Computed values

Crystal & Method & Result \\
\hline
Fm-3m SrO(100) on Pm-3m CsPbF3(100) & r2SCAN+rVV10 & separation work 0.406 J m⁻²; closest atomic contact across the interface 2.53 Å; interface dipole 0.837 eV \\
Si(110) covered by Sr$_{2}$B$_{2}$O$_{5}$(001) & r2SCAN+rVV10 & separation work 1.34 J m⁻²; closest atomic contact across the interface 1.82 Å; interface dipole -4.21 eV \\
P4/nmm PbBrF(001) on R-3m KHoS2(10-14) & r2SCAN+rVV10 & separation work 0.483 J m⁻²; closest atomic contact across the interface 2.95 Å; interface dipole 0.894 eV \\
cubic HfO$_{2}$(111) covered by ZnO(10-10) & r2SCAN+rVV10 & separation work 1.39 J m⁻²; closest atomic contact across the interface 1.93 Å; interface dipole -0.302 eV \\
Ta(110) covered by Cu(111) & r2SCAN+rVV10 & separation work 4.13 J m⁻²; closest atomic contact across the interface 2.50 Å; contact potential difference V$_{CPD}$ -0.0640 eV \\
hexagonal Co(10-10) covered by YPt$_{2}$(100) & r2SCAN+rVV10 & separation work 3.32 J m⁻²; closest atomic contact across the interface 2.41 Å; contact potential difference V$_{CPD}$ -0.376 eV \\
La$_{2}$SiO$_{5}$(10-1) covered by LiBr(100) & r2SCAN+rVV10 & separation work 0.545 J m⁻²; closest atomic contact across the interface 1.85 Å; interface dipole 0.348 eV \\
RbTbSe$_{2}$(10-14) covered by SrSe(100) & r2SCAN+rVV10 & separation work 0.919 J m⁻²; closest atomic contact across the interface 2.95 Å; interface dipole -0.136 eV \\